Calculated properties

- K6Mg5(CO3)8 (R-3, no. 148): r2SCAN+rVV10 energy above the convex hull of competing phases 32 meV/atom, cohesion energy 5.48 eV/atom
- Cs2CP2 (C2/m, no. 12): r2SCAN ΔE_f -0.29 eV/atom
- Co2MnSe4 (Fd-3m, no. 227): r2SCAN ΔE_f -0.48 eV/atom
- TiFe5Si2 (P4/mmm, no. 123): r2SCAN ΔE_f -0.30 eV/atom
- Ti2WO6 (P42/mnm): r2SCAN calculated direct gap E_g^dir 0.28 eV
- CrN2 (chromium dinitride) (P63/mmc, no. 194): PBE magnetic moment per atom 0.00 μB per atom
- ZnFe3O6 (R-3): r2SCAN+U mean atomic volume 10.1 Å³ per atom
- CoFe3O6 (R-3): r2SCAN largest site-resolved magnetic moment 3.75 μB, μ_0M 0.00 T, energetic preference for ferromagnetism over the lowest-lying alternative ordering -299 meV per magnetic atom
- AsO2Cl3 (P21, no. 4): r2SCAN+D4 density 2.65 g cm⁻³, energy above the convex hull of competing phases 156 meV/atom
- ZnGa2GeN4 (I-4, no. 82): r2SCAN+rVV10 ΔE_f -0.54 eV/atom
- BaPS3 (P21/c): PBE density 3.24 g cm⁻³, energy above the convex hull of competing phases -58 meV/atom, cohesion energy 4.11 eV/atom
- CsAu (cesium auride) (P63/mmc, no. 194): PBE density 5.17 g cm⁻³, energy above the convex hull of competing phases 32 meV/atom, cohesion energy 2.17 eV/atom, total density of states (TDOS) at E_F 0.28 per eV per atom [expt.: CsAu (CsCl type, Pm-3m): density 7.065 g/cm³]
- orthorhombic perovskite YGaO3: r2SCAN ε_elec from r2SCAN 4.20
- BaMgPtSi2 (P4/nmm, no. 129): r2SCAN density 6.36 g cm⁻³, total density of states (TDOS) at E_F 0.373 per eV per atom
- Lu2Ru3Si (R-3m, no. 166): r2SCAN density 11.26 g cm⁻³, cohesion energy 5.95 eV/atom, total density of states (TDOS) at E_F 0.653 per eV per atom
- Tl3GaF6 (C2/m, no. 12): r2SCAN+rVV10 density 7.71 g cm⁻³, energy above the convex hull of competing phases -26 meV/atom, cohesion energy 3.92 eV/atom
- ordered Cs0.5K0.5Cl (I41/amd, no. 141): r2SCAN+rVV10 mean atomic volume 36.4 Å³ per atom
- Rb2MgBeF6 (Fm-3m): HSE06 calculated direct gap E_g^dir 9.79 eV
- ordered Cs0.5Na0.5Sn (P21/c, no. 14), without spin polarization: r2SCAN ΔE_f -0.36 eV/atom
- SrRh2Bi2 (P3221, no. 154): PBEsol ΔE_f -0.25 eV/atom
- Rb2K2Al3F13 (P2/m, no. 10): r2SCAN+rVV10 shear modulus of elasticity 27.9 GPa, elastic modulus 71.9 GPa
- Ra2Fe2O5 (I4/mmm, no. 139): r2SCAN magnetic moment per atom 0.00 μB per atom
- YCrS3 (Pnma): r2SCAN+rVV10 ΔE_f -1.74 eV/atom
- Ba2FeRuO6 (I4/mmm): r2SCAN+U ΔE_f -2.26 eV/atom
- Hf2Fe3Sb2 (R3m, no. 160): PBE magnetic moment per atom 0.00 μB per atom
- ThSbN (Cmcm, no. 63): r2SCAN magnetic moment per atom 0.00 μB per atom
- La2NiCrO6 (P21/c, no. 14): r2SCAN density 6.87 g cm⁻³, cohesion energy 6.14 eV/atom
- BaPbI2F2 (P4/nmm): HSE06+D3 ΔE_f -2.35 eV/atom
- Ta2GaC (0001) surface (R3m, no. 160): r2SCAN surface energy γ 2.53 J m-2
- Zr2FeCoSb2 (I-42d, no. 122): PBE density 7.80 g cm⁻³, energy above the convex hull of competing phases -85 meV/atom, cohesion energy 5.22 eV/atom, total density of states (TDOS) at E_F 0.47 per eV per atom
- Tb3NiAl5 (P-62m, no. 189): r2SCAN ΔE_f -0.53 eV/atom
- K2OsO4 (potassium osmate) (I4/mmm, no. 139): PBE largest site-resolved magnetic moment 0.38 μB, μ_0M 0.13 T, abs((N_↑ − N_↓)/(N_↑ + N_↓)) at E_F 68 %, energetic preference for ferromagnetism over the lowest-lying alternative ordering 0.0 meV per magnetic atom